Simulation summary

When Rh adatom on free-standing 1T-phase PtSe$_2$ monolayer with a single Pt monovacancy is calculated with RPBE on r2SCAN+rVV10 geometries (remark: the same calculation in r2SCAN+rVV10 missed its lab check; a much deeper state that heals the lattice may be missing; a lower state that displaces an atom of the sheet isn't counted), the adsorption energy at the most stable site, relative to the isolated atom (positive = bound) is 5.38 eV and the most favorable site energy, adatom on the perfect sheet as reference is -2.90 eV.
When the reaction O-Si(nPr)Cl2* + H2O → O-Si(nPr)Cl(OH)* + HCl (co-reactant's ligand exchange; following O-H* + Si(nPr)Cl3 → O-Si(nPr)Cl2* + HCl; the grafted Si is bonded to one O of the surface) on SiO$_2$(101) surface (α-cristobalite) bearing 4.9 OH/nm² as single silanols (1.63 nm² cell) is calculated with r2SCAN+rVV10, the new Si-O bond length in the product is 1.63 angstrom and the new H-O bond length in the product is 0.97 angstrom.
When the reactant complex of the gas-phase abstraction Cu(iPr-amd) + Cl → Cu(CH3CH(CH2)NC(CH3)NCH(CH3)CH3) + HCl (doublet; iPr-amd: N,N'-diisopropylacetamidinate) is calculated with PW6B95-D3(BJ)//ωB97X-D3(BJ) (remark: not checked against measurements), the H − H(separated reactants) at 298 K is -331.6 kJ/mol.
When the etch step (*Si)2(*SiH)SiF + H2O2(g) → (*Si)2SiF(OH) + *SiH(OH) (H2O2 breaking the Si-Si dimer bond) on Si(100)-(2×1) passivated with one H per dimer atom (two per dimer) (1.18 nm² cell) is calculated with rev-vdW-DF2//r2SCAN+rVV10 (remark: not checked against measurements), the reactant adsorption energy before reaction (negative means binding) is -0.28 eV and the reaction energy from the separated reactants to the product, at the best site found is -5.24 eV.
We ran optB88-vdW//r2SCAN+rVV10 on triethylaluminium adsorbed on a full inhibitor layer of aniline (bound by aniline → C6H6N* + ½ H2; 1.9 per nm²) on bare (0001) face of ruthenium (1.57 nm² cell) (remark: not checked against measurements) and found that its molecular adsorption energy, E(surface + molecule) − E(surface) − E(molecule) is -1.79 eV.
We ran ωB97M-V//ωB97X-D3(BJ) on the gas-phase dissociation MgH(NMe2)⁺ → MgH + NMe2⁺ (remark: not checked against measurements; a ground state's spin is unsure; the ion is taken intact, though it has a lower isomer) and found that its reaction energy for dissociation at 0 K is 4.52 eV.
When a C$_\text{i}$ center in β-Ga$_2$O$_3$ in C2/m (in its lowest form at each charge) is calculated with DD-r2SCAN (remark: not checked against measurements), the Ω$_{rel}$ at q = 0 is 12.8 Å3, the slope of the defect formation energy versus biaxial strain in the (001) plane (tensile positive) for charge state 0 is -194 meV/% and the strain coefficient of the formation energy for uniaxial stress along [100], tension positive, charge state q = 0 is -27 meV/%.
When an O atom (bonded to 1 In, 2 Ga and 1 Zn at 1.87 to 2.36 Å) in amorphous In-Ga-Zn-O (In:Ga:Zn = 3:1:1) (defect-free, quenched sample 2) is calculated with r2SCAN meta-GGA (remark: such values missed their lab check; a learned potential made the glass), the ¹⁷O C_Q is 2.15 MHz and the quadrupolar asymmetry parameter η$_Q$ is 0.72.
We ran PW6B95-D3(BJ)//ωB97X-D3(BJ) on the product complex of the gas-phase ligand exchange Cu(iPr-amd) + Al(CH3)2Cl → CuCl + Al(iPr-amd)(CH3)2 (singlet; iPr-amd: N,N'-diisopropylacetamidinate) (remark: not checked against measurements) and found that its H − H(separated reactants) at 298 K is -258.4 kJ/mol.
We ran detailed balance with unit sticking on rev-vdW-DF2 on CH$_3$CH(CH$_3$)NCCH$_2$ adsorbed on the Si-terminated CoSi$_2$(111) surface (remark: this method missed its lab check on binding energies) and found that its log10(k$_d$/s⁻¹) for desorption at 200 °C is -5.9, its log10(k$_d$/s⁻¹) for desorption at 300 °C is -1.5 and its log10(k$_d$/s⁻¹) for desorption at 400 °C is 1.5.
When the reaction RuOCl2⁺(g) → RuCl2(g) + O⁺(g) is calculated with ωB97M-V//ωB97X-D3(BJ) (remark: not checked against measurements), the reaction energy for dissociation at 0 K is 7.83 eV.
When an O atom (bonded to 1 In, 1 Ga and 1 Zn; 2.82 Å from the defect) at an O vacancy (charge +2; the missing O was bonded to 2 In and 1 Ga; nearest metals In at 2.3 Å, In at 2.5 Å, Ga at 3.0 Å, In at 3.2 Å and Ga at 3.4 Å) in InGaZnO$_4$ (amorphous) is calculated with r2SCAN meta-GGA (remark: not checked against measurements; a learned potential made the glass; without the cell's charged background, about 0.2 eV higher per unit of positive charge; with the core hole its sign may differ), the initial-state O 1s core-level shift (CLS) from the mean O binding energy in the defect-free film is -0.06 eV and the initial-state O 1s core-level shift (CLS) from the same atom's binding energy in the pristine structure is 0.13 eV.
When the band of the O-C stretch of CH3 bonded to O (mixed with the rock of CH3 bonded to O; the higher in wavenumber of 2 such; one mode per cell) at the reacting site after the step O-H* + Hf(OMe)4 → O-Hf(OMe)3* + MeOH on hydroxylated α-Al2O3(0001), with 15.3 bridging OH per nm² (1.4 nm² cell) is calculated with r2SCAN+rVV10 (remark: such values missed their lab check in r2SCAN+rVV10; the product may have lower forms), the harmonic frequency is 1192 cm-1 and the harmonic frequency with H replaced by D is 1187 cm-1.
When Zn on Ta's site in Aurivillius-phase SrBi2Ta2O9 in Cmc21 is calculated with HSE06 hybrid DFT (remark: the host's gap is unsure), the trap level E$_t$ − E$_v$ (+2/0) is 0.85 eV and the trap depth E$_c$ − E$_t$ (+2/0) is 2.94 eV.
When the Ti-doped Σ5 (001) twist grain boundary of bcc Mo (substituting for Mo, 1.01 solute atoms per nm²) is calculated with PBEsol + Landauer transport (remark: the same calculation in r2SCAN missed its lab check on pure metals' clean boundaries; the solute hardly binds there; the solute's site lies off the boundary plane; may not be converged), the RA_doped − RA_clean is 0.010 fΩ m², the specific resistance is 1.08 fΩ m², the average electron reflection coefficient is 57.8 % and the Landauer G/A is 0.5367 ×10¹⁵ S/m².
We ran harmonic transition-state theory on RPBE//rev-vdW-DF2 on breakdown of Al(C$_2$H$_5$)Cl already adsorbed on Al/Co-terminated CoAl(110) into AlCl* and C$_2$H$_5$* and found that its base-10 logarithm of the forward reaction rate constant in s⁻¹ at 200 °C is 6.8, its base-10 logarithm of the forward reaction rate constant in s⁻¹ at 300 °C is 7.6, its base-10 logarithm of the forward reaction rate constant in s⁻¹ at 400 °C is 8.2 and its log10 k$_b$ (s⁻¹ per site, unit coverages) at 300 °C is 7.7.
When the reaction Ni(CH3N(CH2)CH2CH(CH3)O)(dmap)* → Ni(dmap)* + CH3N(CH2)CH2CH(CH3)O* on Ni-terminated δ-Ni2Si(100) (axes b < a < c) (dmap: 1-dimethylamino-2-propoxide) is calculated with optB88-vdW//rev-vdW-DF2 (remark: this method puts whole depositions too far uphill), the surface reaction energy ΔE, each adsorbate in its own cell is -0.97 eV.
We ran DD-r2SCAN on N on O's site next to a vacancy of O in MgO in Fm-3m (in its lowest form at each charge) (remark: the supercell may bias an open shell's anisotropy; not checked against measurements) and found that its minimum principal component of the elastic dipole tensor for q = 0 (positive = expansive) is 5.1 eV, its middle principal value of the elastic dipole tensor P$_{ij}$ at q = 0 (positive = expands the crystal) is 6.7 eV and its largest principal value of the elastic dipole tensor in charge state 0 (positive for lattice expansion) is 7.1 eV.
We ran r2SCAN+rVV10 on the P21/c monoclinic phase of Hf$_{0.5}$Zr$_{0.5}$O$_2$ with Sr dopants at 3.12% of cation sites and charge-neutralizing O vacancies at 1.56% of sites (clamped to the polar phase's (001) plane at +1% biaxial strain, in its own lowest orientation, one quasi-random Zr16Hf15SrO63 cell) (remark: not checked against measurements) and found that its ⟨ε^S⟩, static relative permittivity is 19.3, its static ε^S$_{33}$ in the film frame, long axis along the normal and twofold axis in the plane is 16.1, its direction-averaged optical permittivity is 4.71, its ε$_{min}$^S (static, smallest principal value) is 15.8, its intermediate principal value of the clamped static dielectric tensor is 20.9 and its greatest principal value of the static relative permittivity tensor at zero strain change is 21.2.
We ran DFT (PBEsol) on a Vac$_\text{Al}$ center in Al$_6$Re in Cmcm (remark: the same calculation in r2SCAN missed its lab check on diffusion in compounds) and found that its migration energy along a is 0.76 eV, its E$_a$ for diffusion ∥ a, including the formation energy, stoichiometric material at 300 °C is 2.01 eV, its b-axis migration barrier is 0.57 eV, its Q$_b$ (formation plus migration), stoichiometric composition at 300 °C is 1.82 eV, its migration energy along the c axis is 0.43 eV and its Q∥c (formation plus migration), stoichiometric crystal at 300 °C is 1.67 eV.
We ran rev-vdW-DF2 on a single Cu adatom on bare wurtzite ZnO(10-10) (remark: the same calculation in r2SCAN+rVV10 missed its lab check on barriers) and found that its activation energy for adatom hopping along the easiest direction is 0.272 eV and its hopping diffusion barrier along the second easiest direction is 0.841 eV.
When C15 YNi$_2$ (r2SCAN structure) is calculated with r2SCAN meta-GGA, the average carrier speed at the Fermi level is 4.00 ×10⁵ m/s.
When the reaction Si-C + CH3OH → Si-OCH3 + H-C of one molecule with one Si-C bond in a-SiCN:H (39 at.% H, Si$_{36}$N$_{22}$C$_{28}$H$_{54}$) (at one 1.92 Å bond picked for a low transition state, with the attacked Si bonded to 2 N and 2 C, and the leaving C to 1 H and 3 Si at angles of 93°, 102° and 146° to the bond) is calculated with r2SCAN+rVV10 (remark: this method missed its lab check on reaction energies; the glass is a bond-switching model), the Δ$_r$G at 25 °C and gas partial pressures of 1 bar each is -0.49 eV, the Δ$_r$G at 400 °C and gas partial pressures of 1 bar each is 0.18 eV and the Δ$_r$G at 900 °C and gas partial pressures of 1 bar each is 1.04 eV.
When the aqueous cleavage of the Si-N bond of Si(NHSiH3)2(OH)-NHSiH3 (a cluster model of silicon nitride) by NH2OH (by its O) (3 further explicit waters, etchant at 1 mol/L, associative path) is calculated with LC-ωPBE-D3(BJ)/SMD//B3LYP-D4 (remark: this method missed its lab check), the Gibbs free energy of the reactant complex relative to the separated reactants at 25 °C is 17.3 kJ/mol, the Gibbs energy of activation Δ‡G for TS1 measured from the isolated reactants (formation of the Si-O bond, 25 °C) is 58.1 kJ/mol, the ΔG for forming the first intermediate, an adduct, from the separate reactants at 25 °C is 52.5 kJ/mol, the Gibbs energy ΔG of transition state 2 (transfer of hydrogen) relative to the infinitely separated reactants at 25 °C is 59.4 kJ/mol, the Gibbs free energy of the second intermediate (adduct) relative to the separated reactants at 25 °C is 33.1 kJ/mol and the Int3 adduct free energy vs. free reactants (25 °C) is 31.5 kJ/mol.
We ran r2SCAN meta-GGA on a Ga$_\text{Ge}$ center in rutile GeO$_2$ in P4$_2$/mnm (in its lowest form at each charge) (remark: not checked against measurements) and found that its lowest diagonal component of the elastic dipole tensor in its principal axes, for charge state -1 and a Fermi level at the valence band edge (positive if it swells the crystal) is 1.8 eV, its middle principal elastic dipole moment at charge -1, Fermi level at VBM (sign convention: positive expands the crystal) is 5.8 eV and its maximum principal elastic dipole, charge -1, E$_F$ − E$_{VBM}$ = 0 (positive for expansion) is 7.0 eV.
We ran scalar-relativistic r2SCAN on an isolated pair of neutral C and Br atoms (lowest electronic state found, spin-unrestricted) and found that its number of unpaired electrons (n$_α$ − n$_β$) at r = 0.125 Å is 3, its number of unpaired electrons (n$_α$ − n$_β$) at r = 0.15 Å is 3, its number of unpaired electrons (n$_α$ − n$_β$) at r = 0.2 Å is 3, its number of unpaired electrons (n$_α$ − n$_β$) at r = 0.25 Å is 3, its number of unpaired electrons (n$_α$ − n$_β$) at r = 0.3 Å is 3 and its number of unpaired electrons (n$_α$ − n$_β$) at r = 0.35 Å is 3.
When an O atom (bonded to 1 In and 3 Zn; 3.79 Å from the defect) at an O vacancy holding one H (charge +1; as H on metal; the missing O was bonded to 2 In and 1 Ga; nearest metals In at 2.0 Å, In at 2.4 Å, Ga at 2.4 Å, Ga at 3.2 Å and Zn at 3.5 Å) in amorphous In-Ga-Zn-O (In:Ga:Zn = 3:1:2) is calculated with r2SCAN meta-GGA (remark: such values missed their lab check; a learned potential made the glass), the ¹⁷O C_Q is 3.10 MHz and the quadrupolar asymmetry parameter η$_Q$ is 0.47.
We ran B2GP-PLYP-D3(BJ)//ωB97X-D3(BJ) on the gas-phase ion-pair formation e⁻ + GeH2Br → GeHBr⁺ + H⁻ + e⁻ (remark: not checked against measurements) and found that its thermodynamic threshold energy at 0 K is 10.49 eV.
When the aqueous-phase peroxyacetic acid oxidation of the Si-H bond in a Si(GeH$_3$)$_2$F-H cluster representing SiGe (3 further explicit waters, etchant at 1 mol/L, multistep oxidation) is calculated with r2SCAN-D4/SMD//B3LYP-D4 (remark: this method missed its lab check), the activation free energy at 25 °C (largest rise from the reactants or any earlier minimum) is 45.3 kJ/mol and the log10 of the per-bond transition state theory rate in s⁻¹ at 25 °C in 1 M etchant is 4.9.
When an In atom (bonded to 6 O at 2.12 to 2.30 Å) in amorphous ternary oxide containing indium and gallium in a mole ratio of 3 to 1 (defect-free, quenched sample 4) is calculated with HSE06 on r2SCAN geometries (remark: such values missed their lab check, which had only other elements; a learned potential made the glass), the indium-115 quadrupolar coupling C_Q is 164 MHz.
When the O atom (of those within 4 Å) whose 1s level changes most at an O vacancy holding one H (charge +1) in amorphous In-Ga-Zn oxide (In:Ga:Zn = 1:3:6) is calculated with LAK ΔSCF on r2SCAN geometries (remark: not checked against measurements; a learned potential made the glass; without the cell's charged background, about 0.2 eV higher per unit of positive charge; some sites include a lasting rearrangement of the glass), the site-averaged O 1s CLS (12 sites, site BE minus mean O BE in the defect-free film) is 0.18 eV, the O 1s chemical shift with respect to the average O 1s binding energy in the defect-free film, lowest of 12 sites is -0.55 eV and the shift in O 1s core-electron binding energy (ΔCEBE) from the O average of the film without defects, maximum of 12 sites is 0.86 eV.
When an O atom (bonded to 1 H at 0.95 Å and 2 Al at 1.77 to 1.98 Å; 3.0 Å from the defect's centre; 2.2 Å into the amorphous Al2O3 from the interface) at an O dangling bond (backed by one Al) with F in place of the O (charge 0; 0.8 Å into the amorphous Al2O3 from the interface) in a stack of non-crystalline Al$_2$O$_3$ on top of a single MoS$_2$ monolayer is calculated with HSE06 ΔSCF on HSE06+D3(BJ) geometries (remark: atoms' shifts narrowly missed their lab check; one small model of the interface), the O 1s core-level shift relative to the same atom in the defect-free structure is 0.58 eV.